Compound; Space group; Method; Remark; ΔHf [eV per atom]
LiZrIrSi; F-43m; MS2; -; -0.76
Cs3KSe2; P-4m2; r2SCAN-L; -; -1.20
LaPt4Ag; F-43m; SCAN; doubtful: it includes the strain energy of another functional's geometry; -0.85
CdIn2GeO6; R-3; r²SCAN; -; -1.67
CaAgI2Br; C2; SevenNet-0+D3(BJ) (machine-learned potential); -; -1.38
LaPd2Sb; R-3m; GGA-PBEsol; -; -0.85
Ag2ZnHfTe4; I-42m; r²SCAN; -; -0.42
RbNaZn2Bi2; P-3m1; PBEsol+D3; doubtful: it relaxed to a cell whose proportions differ from the given one's by over 8%; -0.19
TlCdInI5Br; P1; optB88-vdW; -; -0.90
AuCuGa2O4; P-6m2; LAK; -; -1.56
Y2Se3; R-3m; optPBE-vdW; -; -1.91
CsPSO2; Immm; r2SCAN+D3(BJ); doubtful: it includes the strain energy of another functional's geometry; -1.75